DFT results

[DFT-LDA] HgPbSTe (R3m): me* = 0.12 m₀
[DFT (PBE)] Na2RbS3 (Amm2): me* = 0.55 m₀
[r2SCAN meta-GGA] In2ScAl2N5 (R3m): me* = 0.24 m₀
[PBE+D3(BJ)] Al3SbAs2 (I-4m2) (remark: doubtful): me* = 0.34 m₀
[DFT (PBEsol)] Ag2ZnC4N4S4 (C2/c), -1.5% uniaxial strain along [100] (remark: doubtful: the result may have an error that comes from the set-up or the analysis): me* = 1.17 m₀
[DFT (PBEsol)] Cu2CaSnSe4 (I-42m): me* = 0.08 m₀
[DFT (PBE)] Co2SbAsS2 (P2_1), biaxially strained by -1.6% in the (001) plane (remark: doubtful): me* = 3.44 m₀
[rev-vdW-DF2] Mo4Te7S (Cm): me* = 0.61 m₀